Calculated properties

According to r²SCAN+rVV10, trigonal Sc2CF2 (space group P-3m1, no. 164) has a max. phonon frequency of 704 cm-1, a highest Γ-point LO phonon wavenumber of 704 cm-1, a phonon band center of 331 cm-1, a Debye temp. (from avg. phonon frequency) of 634 K, a maximum phonon gap of 0 cm-1 and an E_ZPE of 61.5 meV atom⁻¹.